Calculated properties

[r2SCAN] K2PtBr4 in P4/mmm: total magnetic moment per atom = 0.0 μB per atom
[r2SCAN] tetragonal TlCu4S3 in P4/mmm, no. 123: total magnetic moment per atom = 0.0 μB per atom
[r2SCAN] γ-Ge3N4: total magnetic moment per atom = 0.0 μB per atom
[r2SCAN] NaCa2Cu3Sb3 in P6322: total magnetic moment per atom = 0.0 μB per atom